{"formula": "V0.75Ir0.25O2", "sg": "Pmma", "case": "random alloy", "xc": "r2SCAN+U", "remark": "The cell didn't keep the structure that is given, since the atoms of one kind of site moved 0.10 Å together, so its values are those of a distorted form", "formation energy [eV/atom]": -2.09}
{"formula": "β-InSe", "sg": "P63/mmc", "xc": "r2SCAN+rVV10", "formation energy [eV/atom]": -0.65, "experimental value": "InSe (phase not stated): formation enthalpy -118 kJ/mol (powder, 298.15 K, uncertainty 13 kJ/mol, auxiliary data not documented, oxygen combustion calorimetry)"}